First-principles data

Within DFT (LDA), an antiparallel bilayer of WS2 sliding from AbA BaB to AbA CbC stacking (stacking notation starts at the bottom, capitals mark anions) (remark: not checked against measurements) is found to have an in-plane lattice constant held at the single-layer value of 3.131 Å, a sliding energy barrier from AbA BaB stacking of 31.49 meV per unit cell, a sliding energy barrier per unit area from AbA BaB stacking of 3.709 meV/Å², an energy barrier for sliding out of the AbA CbC configuration of 2.78 meV per unit cell and a maximum interlayer shear stress τ_max (from AbA BaB stacking) of 781 MPa.